According to r2SCAN on r2SCAN+rVV10 geometries, an N atom (bonded to 2 C and Si, and to Ga of the surface) of intact adsorbed SiH(NMe2)3 on bare GaAs(110) (coverage 0.74 per nm²) has a ground-state partial charge on N from Bader analysis of -1.47 e, a N Bader charge (core-hole state, incl. hole charge) of -1.31 e and an increase in the adsorbate's Bader electron population with the core hole (an overestimate of the charge transfer) of 0.24.
According to RPBE on r2SCAN geometries, vacancy-mediated iridium diffusion in ZrSi2 (Cmcm) (on Zr's site, paired with a Zr vacancy, axes c < a < b, rich limits from the pure elements or spontaneous vacancy formation, competing phases ignored) (remark: the same calculation in r2SCAN missed its lab check; an upper bound; diffusion in real samples may be far faster) has a diffusion activation energy at the equilibrium vacancy concentration under Zr-rich conditions of 6.43 eV and a diffusion activation energy at the equilibrium vacancy concentration under Si-rich conditions of 4.77 eV.
At the r2SCAN+rVV10 level, a single Co adatom on Si(100)-(2×1), with one OH and one H on each dimer, and every OH on the same side of the row (with any surface reaction taken into account) (remark: this method missed its lab check; an atom lies within the surface; it reacts with the surface, and a lower structure may well be missing) shows an adsorption energy relative to the isolated gas-phase atom (positive = exothermic) of 3.73 eV.
According to DFT (r2SCAN), an O atom (bonded to 1 In and 2 Ga; to 2 In and 2 Ga without the defect; 2.56 Å from the defect) at interstitial H (charge -1; as a hydroxyl; nearest metals Zn at 2.4 Å, In at 2.5 Å, In at 2.5 Å, Ga at 2.7 Å and Ga at 2.7 Å) in amorphous In-Ga-Zn oxide (In:Ga:Zn = 2:3:1) (remark: such values missed their lab check; a learned potential made the glass; metals trap two of the electrons, and in HSE06 such forms are almost never as stable as charge +1) has a C_Q(¹⁷O) of 3.39 MHz and an electric-field-gradient (EFG) asymmetry η of 0.57.
According to DFT (r2SCAN), an In atom (bonded to 5 O; 2.67 Å from the defect) at interstitial H (charge +1; as a hydroxyl; nearest metals In at 2.3 Å, In at 2.6 Å, In at 2.7 Å, In at 2.7 Å and Ga at 3.0 Å) in amorphous In-Ga oxide (In:Ga = 2:1) (remark: such values missed their lab check, which had only other elements; a learned potential made the glass) has a ¹¹⁵In quadrupolar coupling constant C_Q of 188 MHz and an electric-field-gradient (EFG) asymmetry η of 0.65.
According to DFT (r2SCAN), silver on a lattice site in C (Fd-3m) (total spin moment of 2 μB in the -1 charge state and 1 μB in the -2 charge state) (remark: the spin is unsure; the carrier changes its orbital on the way; such barriers missed their lab check, and real ones can be far lower) has an electron capture barrier from Marcus theory (initial charge state -1) of 0.27 eV.
According to harmonic transition-state theory on rev-vdW-DF2, the reaction Ir(C2H4)2(acac)* → Ir(C2H4)2* + acac* on Ir(111) precovered with 5.6 CO per nm² (1.61 nm² cell, acac: acetylacetonate) (remark: this method missed its lab check on clean surfaces' barriers; DFT didn't follow the whole path; may be too fast, as any rise to the separated fragments isn't counted) has a log10 k_f(200 °C) in s⁻¹ of 6.0, a log10 k_f(300 °C) in s⁻¹ of 7.2, a log10 k_f(400 °C) in s⁻¹ of 8.1 and a base-10 logarithm of the reaction probability per incident gas molecule at 300 °C, if not blocked by the layer of -0.1.
According to ωB97M(2) with measured sublimation enthalpies and rev-vdW-DF2's formation energy of the solid, the reaction Ni(EtCp)2(g) + 4 SiH2I2(g) → NiSi2(s) + 2 cyclo[C(CHCH3)CHCHCHCH](g) + 2 SiI4(g) + 5 H2(g) (remark: the same calculation in ωB97M-V missed its lab check) has a Δ_rH(298 K) of 1.11 eV.
According to DD-PBE0 on HSE06 geometries, a phosphorus–chlorine defect pair (P_Si–Cl_C) in 4H-SiC (P6_3mc) (4H polytype, charge +1, spin 1/2, on the hexagonal site of C and the hexagonal site of Si, about Cs symmetry, nucleus: Si with 4 C at 1.89 to 1.90 Å, 2.65 Å from the atom with the most spin) (remark: the isotropic part lacks core polarization) has a Si-29 contact hyperfine constant of -0.19 MHz and a ²⁹Si anisotropic hyperfine parameter b (with A∥ = a + 2b) of -1.46 MHz.
At the TASK on r2SCAN geometries level, GaN (P63mc) with In on 2.78% of the Ga sites (1.2×10²¹ cm⁻³) (periodic array of neutral dopants, at the undoped r2SCAN lattice, no spin-orbit coupling) (remark: not checked against measurements) shows an energy shift of the top of the valence band on doping, with the cores of the host atoms lined up of 0.020 eV, a spectral weight retained by the valence band edge of 97 %, a VBM weight on In of 1.4 %, an energy shift of the bottom of the conduction band on doping, with the cores of the host atoms lined up of -0.041 eV, an unfolded weight at the conduction band edge E_c of 100 % and an In contribution to the conduction band minimum of 2.1 %.
According to ωB97M-V/C-PCM//B3LYP-D4, Si nitride Si-N scission by HF (Si(OH)3-NHSiH3 cluster, aqueous phase) (associative pathway, 6 additional explicit waters, etchant concentration 1 mol/L) (remark: this method missed its lab check; the change with temperature is unreliable; ωB97M-V's Si-N barriers are far below those from measured etch rates) has a decadic logarithm of the Eyring–Polanyi rate per bond in s⁻¹ at 80 °C with etchant at 1 mol dm⁻³ of 3.6.
According to r2SCAN+rVV10, the reaction O-H* + O-Sn(OH)3* → (O)2Sn(OH)2* + H2O (condensation; following O-H* + SnCl4 → O-SnCl3* + HCl and then O-SnCl3* + H2O → O-SnCl2(OH)* + HCl and then O-SnCl2(OH)* + H2O → O-SnCl(OH)2* + HCl and then O-SnCl(OH)2* + H2O → O-Sn(OH)3* + HCl; the grafted Sn is bonded to one O and two OH of the surface) on hydroxylated α-Al2O3(0001) with 15.3 bridging OH per nm² (simulation box cross-sectional area: 1.37 nm2) has a position of the slab's highest filled level on the vacuum scale following the reaction and release of any volatile product of -6.07 eV, a slab LUMO energy relative to vacuum after the reaction step (any gaseous product removed) of -1.75 eV and a shift in the cell's dipole toward the vacuum after the step and purge of any gaseous product, referenced to the pre-step surface of -0.10 e Å.